Calculated properties

crystal & space group & case & functional & real part of the refractive index at 589 nm (provided the direct gap exceeds the photon energy) & birefringence at 589 nm (if below the direct band gap) \\
\hline
rubidium lead magnesium bromide Rb2PbMgBr6 & C2/m & gap: HSE06, wavelength: 589, thickness: 500 & r2SCAN with independent particles and HSE06's gap, at 589 nm & 1.96 & 0.017 \\
ordered HgBr0.5Cl0.5 & I4mm & gap: HSE06, wavelength: 589, thickness: 500 & r2SCAN+rVV10 with independent particles and HSE06's gap, at 589 nm & 2.46 & 0.730 \\
o-FeLuO3 & - & gap: HSE06, wavelength: 589, thickness: 500 & r2SCAN+U with independent particles and HSE06's gap, at 589 nm & 2.28 & 0.062 \\